Computed values

With HSE, we obtain for C on O's site in a stack of amorphous Al2O3 between TaN(001) electrodes with 4.8 more O per nm² (2.1 Å from the electrode's outer plane at interface 1, at a site bonded to 2 Al + 1 Ta, 8.0×10¹³ per cm²) (remark: one site in one model; not checked against measurements) a ΔE_form (Fermi level of the electrode, bulk graphite and O2 molecule references) of 6.74 eV.
With LAK, we obtain for interstitial H in a stack of a-SiO2 between Ru(0001) electrodes, O-enriched by 1.1 per nm² (1.1 Å from the electrode's outer plane at interface 1, 10.5×10¹³ per cm²) (remark: one site in one model; only one void was searched; not checked against measurements) a defect formation energy at the electrode Fermi level, referenced to H2 molecules of -0.70 eV.
Calculations on an O vacancy in a stack of amorphous HfO2 between W(110) electrodes with 6.2 more O per nm² (8.0 Å from the electrode's outer plane at interface 2, in the amorphous HfO2, at a site bonded to 3 Hf, 8.8×10¹³ per cm²) with r²SCAN (remark: one site in one model; not checked against measurements) yield a defect formation energy at the electrode Fermi level, referenced to O2 molecules of 7.10 eV, a ΔE_scav for O from this site to an interstitial position in the bulk-like part of the electrode (< 0 favourable) of 7.18 eV and an energy to move O from this site to the nearer interface (negative if favorable) of 2.77 eV.
Calculations on oxygen vacancy in TiN(001)/a-ZrO2/TiN(001) stack with oxygen content raised by 5.2 atoms per nm² (2.0 Å from the electrode's outer plane at interface 2, at a site bonded to 1 Ti + 2 Zr, 8.6×10¹³ per cm²) with r²SCAN (remark: one site in one model; the defect moves or rebonds away from this site; includes another atom's leaving its site; includes a wider rearrangement of the stack; not checked against measurements) yield a defect formation energy at the electrode Fermi level, referenced to O2 molecules of 1.66 eV, an E(O in the electrode on an inner N site, that N displaced towards or into the interface) − E(O at this site) of 1.47 eV, a ΔE_scav for O from this site into a N vacancy already present in the electrode (< 0 favourable) of -3.08 eV and an energy to move O from this site to the nearer interface (negative if favorable) of 0.03 eV.
With HSE, we obtain for V_O in TiN(001)/m-HfO2(010)/TiN(001) with 7.5×10¹⁴ cm⁻² extra O (1.6 Å from the electrode's outer plane at interface 1, at a site bonded to 1 Hf + 1 Ti, 9.4×10¹³ per cm²) (remark: one site in one model; only metastable here; not checked against measurements) a defect formation energy at the electrode Fermi level, referenced to O2 molecules of 3.74 eV, an E(O in the electrode on an inner N site, that N displaced towards or into the interface) − E(O at this site) of 3.17 eV, a ΔE_scav for O from this site into a N vacancy already present in the electrode (< 0 favourable) of -1.00 eV and an energy to move O from this site to the nearer interface (negative if favorable) of 1.48 eV.
With LAK, we obtain for interstitial fluorine in an m-HfO2(010) stack contacted on both sides by Pt(111) electrodes (1.9 Å from the electrode's outer plane at interface 1, 9.4×10¹³ per cm²) (remark: one site in one model; run without spin; not checked against measurements) a defect formation energy at the electrode Fermi level, referenced to F2 molecules of -3.37 eV.
Calculations on La_Hf in the Ti3AlC(001)/m-HfO2(001)/Ti3AlC(001) stack (2.8 Å from the electrode's outer plane at interface 1, at a site bonded to 6 O, 7.5×10¹³ per cm²) with LAK (remark: one site in one model; not checked against measurements) yield a formation energy for an electron chemical potential equal to the electrode Fermi level, using double-hcp La and hcp Hf as elemental references of -0.25 eV.
With HSE, we obtain for O vacancy (V_O) in an MIM stack of amorphous SiO2 with Pt(111) electrodes (5.8 Å from the electrode's outer plane at interface 1, in the amorphous SiO2, at a site bonded to 2 Si, 9.9×10¹³ per cm²) (remark: one site in one model; includes a wider rearrangement of the stack; run without spin; not checked against measurements) a defect formation energy at the electrode Fermi level, referenced to O2 molecules of 5.44 eV, a ΔE_scav for O from this site to an interstitial position in the bulk-like part of the electrode (< 0 favourable) of 6.12 eV and an energy to move O from this site to the nearer interface (negative if favorable) of 4.03 eV.
Calculations on N_O in the TaN(001)/a-HfO2/TaN(001) stack (8.2 Å from the electrode's outer plane at interface 1, in the amorphous HfO2, at a site bonded to 3 Hf, 8.0×10¹³ per cm²) with LAK (remark: one site in one model; not checked against measurements) yield a ΔE_f at the gate-electrode Fermi level, N2 and O2 molecules as references of 3.09 eV.
Calculations on interstitial O in a stack of monoclinic HfO2(010) between Mo(110) electrodes with 5.6 more O per nm² (10.1 Å from the electrode's outer plane at interface 1, in the monoclinic HfO2, 9.4×10¹³ per cm²) with LAK (remark: one site in one model; the defect moves or rebonds away from this site; includes a wider rearrangement of the stack; a lone defect's would differ; only one void was searched; not checked against measurements) yield a defect formation energy at the electrode Fermi level, referenced to O2 molecules of -1.56 eV.
With LAK, we obtain for interstitial O in a stack of orthorhombic Hf0.5Zr0.5O2 between TiN(111) electrodes with 5.6 more O per nm² (7.5 Å from the electrode's outer plane at interface 1, in the orthorhombic Hf0.5Zr0.5O2, 6.3×10¹³ per cm²) (remark: one site in one model; only one void was searched; not checked against measurements) a defect formation energy at the electrode Fermi level, referenced to O2 molecules of -4.38 eV.
Calculations on a Ru vacancy in a stack of amorphous HfO2 between Ru(0001) electrodes (in the electrode's outer plane at interface 1, at a site bonded to 1 Hf + 9 Ru, 10.5×10¹³ per cm²) with GGA-PBEsol (remark: one site in one model; not checked against measurements) yield a formation energy at the electrode's Fermi level (against hcp Ru) of 1.87 eV.